Computed values

transition-state theory on ωB97M-V//r²SCAN+rVV10 predicts that the reaction OH* + OctPO3H2 → C8H18O3P* + H2O (OctPO3H2 = octylphosphonic acid) on a-SiO2 with an OH site density of 4.1 sites/nm² (2.90 nm² supercell, gas pressure 10 Pa) (remark: r2SCAN+rVV10 missed its lab check on sticking probabilities; one patch of a glass that a learned potential made; the slab has a lower form; with estimated vibrations) has an Arrhenius activation energy of the surface reaction starting from the adsorbed state at 250 °C of 0.95 eV, a log10 of the first-order rate constant for reaction of the adsorbed species, in s⁻¹, at 250 °C of 2.6, a log k_b (base 10, backward reaction, s⁻¹) at 250 °C of 6.1 and a log10 of the reactive uptake coefficient at 250 °C of -2.3.